First-principles data

LDA gives tetragonal ytterbium tin tungsten oxide (YbSnWO6) (P4mm, tetragonal) an electronic density of states near the Fermi level (within about 0.2 eV) of 0.693 states/eV per atom.
PBE predicts that InGa2P3 (P3m1) (at 8 GPa) (remark: doubtful) has an effective mass of electrons of 0.21 m_0.
PBEsol predicts that tetragonal chromium nitride (CrN) (I4/mmm, tetragonal) (shear strain of +1.5% between the [110] and [001] directions) has a magnetization M of 0.00 μB/atom.
PET-OMat-S (machine-learned potential) predicts that monoclinic cobalt nickel tin sulfide (Co3Ni3Sn4S4) (Cm, monoclinic) ((001) biaxial strain, ε = -0.8%) has an E_strained − E_unstrained of 0.969 meV per atom and a half-trace of the in-plane stress tensor (compression negative) of -1.224 GPa.
PBE predicts that tetragonal Ta-Nb-Ru compound TaNbRu2 (P4/mmm, tetragonal) (remark: doubtful: it includes the strain energy of another functional's geometry) has a formation energy per atom of -0.27 eV per atom.
PBE+D3(BJ) predicts that hexagonal InGaSSe (P-6m2, hexagonal) (remark: without LO-TO splitting) has a highest phonon wavenumber at q = 0 (without LO–TO splitting) of 327 cm-1.
PBEsol gives orthorhombic scandium gallium oxide (ScGaO3) (Pnma, orthorhombic) a volume per atom of 10.0 Å³/atom.
LDA predicts that Sb (P63/mmc) has an electronic density of states near the Fermi level (within about 0.4 eV) of 0.656 states/eV per atom.
revPBE gives NaRhO2 (Fd-3m) (remark: without LO-TO splitting) a highest phonon wavenumber at q = 0 (without LO–TO splitting) of 499 cm-1.
PBEsol predicts that a 2D sheet of GeSSe (isotropic in-plane strain of -2%) has an E_strained − E_unstrained of 9.327 meV per atom and an average in-plane stress σ2D (+ tensile, − compressive) of -2.251 N/m.
PBE+D3(BJ) gives tetragonal CsPbClBr2 (P4/mmm, tetragonal) an effective mass of electrons of 0.21 m_0.
PET-MAD-S 1.6 (machine-learned potential) predicts that hexagonal molybdenum carbide (MoC2) (P6222, hexagonal) has a formation energy per atom of 1.23 eV per atom.
PBEsol predicts that orthorhombic tin silicide (Sn3Si7) (Imm2, orthorhombic) (remark: doubtful: the gap is so narrow that the bands may be inverted) has a hole effective mass (harmonic mean over directions) of 0.151 m_0.
PBEsol predicts that orthorhombic Fe-Ni compound FeNi3 (Cmmm, orthorhombic) has a mass per unit volume of 9.094 g/cm³, an average nearest-neighbor distance ⟨dNN⟩ of 2.456 Å, a length of lattice vector a of 4.913 Å, a b-axis length of 7.008 Å, a length of lattice vector c of 2.460 Å and a mean Fe-site bond distance (CN = 12) of 2.465 Å.
PBEsol predicts that a sheet of GeSb2STe3 (-0.8% uniaxial strain along a shortest lattice vector) (remark: doubtful) has a conduction band minimum below the vacuum level of 4.20 eV.
PBEsol predicts that monoclinic zirconium titanium tantalum silicide (Zr2TiTaSi8) (P2, monoclinic) (shear strain of +2.25% between the [100] and [010] directions) has an electronic density of states near the Fermi level (within about 0.4 eV) of 0.260 states/eV per atom, an E_strained − E_unstrained of 2.130 meV per atom and a shear stress σs of 2.013 GPa.
rev-vdW-DF2 gives rhombohedral SnPbSTe (R3m, rhombohedral) a volume per atom of 29.2 Å³/atom.
PBEsol predicts that hexagonal Ti3Ir3GeSi2 (P-6, hexagonal) ((0001) biaxial strain, ε = +1%) has a perpendicular strain ε⊥ along the (0001) normal of -0.877 %.
r2SCAN gives orthorhombic Mg3FeSi2O8 (Pmc21, orthorhombic) (ε = +2.25% along [010], all other strain components zero) a magnetization M of 0.29 μB/atom.
MACE-MPA-0 (machine-learned potential) gives ScTaV2Re2 (Imm2) (+1.12% shear strain between [001] and [010]) an E_strained − E_unstrained of 0.451 meV per atom and a shear stress σs of 0.780 GPa.
CHGNet 0.3.0 (machine-learned potential) gives L10 PdFe (P4/mmm, tetragonal) (remark: doubtful: it relaxed to a cell whose proportions differ from the given one's by over 8%; without LO-TO splitting) a highest phonon wavenumber at q = 0 (without LO–TO splitting) of 149 cm-1.
r2SCAN predicts that trigonal Ag2PbGeO4 (P-3m1, trigonal) (pressure: 4 GPa) has a calculated band gap Eg of 0.00 eV.
PBE predicts that ottemannite Sn2S3 (Pnma) (+2.25% shear strain between [010] and [001]) (remark: doubtful) has an effective mass of electrons of 0.82 m_0.
SevenNet-l3i5 (machine-learned potential) predicts that cubic lanthanum ruthenium scandium oxide (La2RuScO6) (Fm-3m, cubic) has a lowest Γ-point phonon frequency excluding acoustic modes (imaginary reported as negative) of -239.3 cm-1.